{"formula": "gaseous MnCp(CO)2(N2)", "case": "name: dicarbonyl(cyclopentadienyl)(dinitrogen)manganese", "xc": "binary-encounter-Bethe (BEB) theory on G0W0 levels//ωB97X-D3(BJ)", "remark": "not checked against measurements", "electron-impact ionization rate coefficient (Maxwellian electrons, kT = 2 eV) [m³/s]": 9.3e-16, "electron-impact ionization rate coefficient (Maxwellian electrons, kT = 3 eV) [m³/s]": 5.7e-15, "electron-impact ionization rate coefficient (Maxwellian electrons, kT = 5 eV) [m³/s]": 3.2e-14, "electron-impact ionization rate coefficient (Maxwellian electrons, kT = 10 eV) [m³/s]": 1.6e-13}
{"formula": "gaseous SeOF", "case": "name: fluorooxoselenium", "xc": "binary-encounter-Bethe (BEB) theory on G0W0 levels//ωB97X-D3(BJ)", "remark": "not checked against measurements", "electron-impact ionization rate coefficient (Maxwellian electrons, kT = 2 eV) [m³/s]": 8.2e-17, "electron-impact ionization rate coefficient (Maxwellian electrons, kT = 3 eV) [m³/s]": 7.7e-16, "electron-impact ionization rate coefficient (Maxwellian electrons, kT = 5 eV) [m³/s]": 5.8e-15, "electron-impact ionization rate coefficient (Maxwellian electrons, kT = 10 eV) [m³/s]": 3.5e-14}
{"formula": "gaseous Zr(OMe)4(OMe2)", "case": "name: (dimethyl ether)tetramethoxozirconium", "xc": "binary-encounter-Bethe (BEB) theory on G0W0 levels//ωB97X-D3(BJ)", "remark": "not checked against measurements", "electron-impact ionization rate coefficient (Maxwellian electrons, kT = 2 eV) [m³/s]": 7.8e-16, "electron-impact ionization rate coefficient (Maxwellian electrons, kT = 3 eV) [m³/s]": 6.3e-15, "electron-impact ionization rate coefficient (Maxwellian electrons, kT = 5 eV) [m³/s]": 4.1e-14, "electron-impact ionization rate coefficient (Maxwellian electrons, kT = 10 eV) [m³/s]": 2.2e-13}
{"formula": "gaseous AsH2(OiPr)", "case": "name: isopropoxyarsine", "xc": "binary-encounter-Bethe (BEB) theory on G0W0 levels//ωB97X-D3(BJ)", "remark": "not checked against measurements", "electron-impact ionization rate coefficient (Maxwellian electrons, kT = 2 eV) [m³/s]": 3.2e-16, "electron-impact ionization rate coefficient (Maxwellian electrons, kT = 3 eV) [m³/s]": 2.8e-15, "electron-impact ionization rate coefficient (Maxwellian electrons, kT = 5 eV) [m³/s]": 1.9e-14, "electron-impact ionization rate coefficient (Maxwellian electrons, kT = 10 eV) [m³/s]": 1e-13}
{"formula": "gaseous SiClBr3", "case": "name: tribromochlorosilane", "xc": "binary-encounter-Bethe (BEB) theory on G0W0 levels//ωB97X-D3(BJ)", "remark": "not checked against measurements", "electron-impact ionization rate coefficient (Maxwellian electrons, kT = 2 eV) [m³/s]": 4.2e-16, "electron-impact ionization rate coefficient (Maxwellian electrons, kT = 3 eV) [m³/s]": 3.9e-15, "electron-impact ionization rate coefficient (Maxwellian electrons, kT = 5 eV) [m³/s]": 2.7e-14, "electron-impact ionization rate coefficient (Maxwellian electrons, kT = 10 eV) [m³/s]": 1.4e-13}
{"formula": "gaseous Al(SiH3)Cl2", "case": "name: dichloro(silyl)aluminium", "xc": "binary-encounter-Bethe (BEB) theory on G0W0 levels//ωB97X-D3(BJ)", "remark": "not checked against measurements", "electron-impact ionization rate coefficient (Maxwellian electrons, kT = 2 eV) [m³/s]": 2.9e-16, "electron-impact ionization rate coefficient (Maxwellian electrons, kT = 3 eV) [m³/s]": 2.8e-15, "electron-impact ionization rate coefficient (Maxwellian electrons, kT = 5 eV) [m³/s]": 2e-14, "electron-impact ionization rate coefficient (Maxwellian electrons, kT = 10 eV) [m³/s]": 1.1e-13}
{"formula": "gaseous ScEtCl2", "case": "name: dichloro(ethyl)scandium", "xc": "binary-encounter-Bethe (BEB) theory on G0W0 levels//ωB97X-D3(BJ)", "remark": "not checked against measurements", "electron-impact ionization rate coefficient (Maxwellian electrons, kT = 2 eV) [m³/s]": 4.1e-16, "electron-impact ionization rate coefficient (Maxwellian electrons, kT = 3 eV) [m³/s]": 3.6e-15, "electron-impact ionization rate coefficient (Maxwellian electrons, kT = 5 eV) [m³/s]": 2.4e-14, "electron-impact ionization rate coefficient (Maxwellian electrons, kT = 10 eV) [m³/s]": 1.2e-13}
{"formula": "gaseous ZnEt(SiMe3)", "case": "name: ethyl(trimethylsilyl)zinc", "xc": "binary-encounter-Bethe (BEB) theory on G0W0 levels//ωB97X-D3(BJ)", "remark": "not checked against measurements", "electron-impact ionization rate coefficient (Maxwellian electrons, kT = 2 eV) [m³/s]": 8e-16, "electron-impact ionization rate coefficient (Maxwellian electrons, kT = 3 eV) [m³/s]": 5.7e-15, "electron-impact ionization rate coefficient (Maxwellian electrons, kT = 5 eV) [m³/s]": 3.4e-14, "electron-impact ionization rate coefficient (Maxwellian electrons, kT = 10 eV) [m³/s]": 1.7e-13}
{"formula": "gaseous Cr(C6H6)", "case": "name: (benzene)chromium", "xc": "binary-encounter-Bethe (BEB) theory on G0W0 levels//ωB97X-D3(BJ)", "remark": "not checked against measurements", "electron-impact ionization rate coefficient (Maxwellian electrons, kT = 2 eV) [m³/s]": 3.7e-15, "electron-impact ionization rate coefficient (Maxwellian electrons, kT = 3 eV) [m³/s]": 1.4e-14, "electron-impact ionization rate coefficient (Maxwellian electrons, kT = 5 eV) [m³/s]": 5.2e-14, "electron-impact ionization rate coefficient (Maxwellian electrons, kT = 10 eV) [m³/s]": 1.8e-13}
{"formula": "gaseous SnF4", "case": "name: tin tetrafluoride", "xc": "binary-encounter-Bethe (BEB) theory on G0W0 levels//ωB97X-D3(BJ)", "remark": "not checked against measurements", "electron-impact ionization rate coefficient (Maxwellian electrons, kT = 2 eV) [m³/s]": 1.4e-17, "electron-impact ionization rate coefficient (Maxwellian electrons, kT = 3 eV) [m³/s]": 2.9e-16, "electron-impact ionization rate coefficient (Maxwellian electrons, kT = 5 eV) [m³/s]": 3.6e-15, "electron-impact ionization rate coefficient (Maxwellian electrons, kT = 10 eV) [m³/s]": 3.1e-14}
{"formula": "gaseous Sn(NEtMe)", "case": "name: (ethylmethylamido)tin", "xc": "binary-encounter-Bethe (BEB) theory on G0W0 levels//ωB97X-D3(BJ)", "remark": "not checked against measurements", "electron-impact ionization rate coefficient (Maxwellian electrons, kT = 2 eV) [m³/s]": 1.7e-15, "electron-impact ionization rate coefficient (Maxwellian electrons, kT = 3 eV) [m³/s]": 8.2e-15, "electron-impact ionization rate coefficient (Maxwellian electrons, kT = 5 eV) [m³/s]": 3.6e-14, "electron-impact ionization rate coefficient (Maxwellian electrons, kT = 10 eV) [m³/s]": 1.4e-13}
{"formula": "gaseous RhCl(OH)", "case": "name: chloro(hydroxo)rhodium", "xc": "binary-encounter-Bethe (BEB) theory on Hartree-Fock orbitals with an ωB97M-V threshold", "remark": "not checked against measurements", "electron-impact ionization rate coefficient (Maxwellian electrons, kT = 2 eV) [m³/s]": 1.6e-16, "electron-impact ionization rate coefficient (Maxwellian electrons, kT = 3 eV) [m³/s]": 1.6e-15}
{"formula": "gaseous IrCp(CO)(NMe3)", "case": "name: carbonyl(cyclopentadienyl)(trimethylamine)iridium", "xc": "binary-encounter-Bethe (BEB) theory on G0W0 levels//ωB97X-D3(BJ)", "remark": "not checked against measurements", "electron-impact ionization rate coefficient (Maxwellian electrons, kT = 2 eV) [m³/s]": 3.2e-15, "electron-impact ionization rate coefficient (Maxwellian electrons, kT = 3 eV) [m³/s]": 1.5e-14, "electron-impact ionization rate coefficient (Maxwellian electrons, kT = 5 eV) [m³/s]": 6.9e-14, "electron-impact ionization rate coefficient (Maxwellian electrons, kT = 10 eV) [m³/s]": 2.9e-13}
{"formula": "gaseous Mo(allyl)3", "case": "name: tris(allyl)molybdenum", "xc": "binary-encounter-Bethe (BEB) theory on G0W0 levels//ωB97X-D3(BJ)", "remark": "not checked against measurements", "electron-impact ionization rate coefficient (Maxwellian electrons, kT = 2 eV) [m³/s]": 2.3e-15, "electron-impact ionization rate coefficient (Maxwellian electrons, kT = 3 eV) [m³/s]": 1.3e-14, "electron-impact ionization rate coefficient (Maxwellian electrons, kT = 5 eV) [m³/s]": 6.2e-14, "electron-impact ionization rate coefficient (Maxwellian electrons, kT = 10 eV) [m³/s]": 2.6e-13}
{"formula": "gaseous SiH2(nPr)", "case": "name: dihydrido(propyl)silicon", "xc": "binary-encounter-Bethe (BEB) theory on G0W0 levels//ωB97X-D3(BJ)", "remark": "not checked against measurements", "electron-impact ionization rate coefficient (Maxwellian electrons, kT = 2 eV) [m³/s]": 4.5e-16, "electron-impact ionization rate coefficient (Maxwellian electrons, kT = 3 eV) [m³/s]": 3.2e-15, "electron-impact ionization rate coefficient (Maxwellian electrons, kT = 5 eV) [m³/s]": 2e-14, "electron-impact ionization rate coefficient (Maxwellian electrons, kT = 10 eV) [m³/s]": 9.9e-14}
{"formula": "gaseous Co(NH2)", "case": "name: amidocobalt", "xc": "binary-encounter-Bethe (BEB) theory on G0W0 levels//ωB97X-D3(BJ)", "remark": "not checked against measurements; spin-contaminated", "electron-impact ionization rate coefficient (Maxwellian electrons, kT = 2 eV) [m³/s]": 5.5e-16, "electron-impact ionization rate coefficient (Maxwellian electrons, kT = 3 eV) [m³/s]": 3.1e-15, "electron-impact ionization rate coefficient (Maxwellian electrons, kT = 5 eV) [m³/s]": 1.5e-14, "electron-impact ionization rate coefficient (Maxwellian electrons, kT = 10 eV) [m³/s]": 6.1e-14}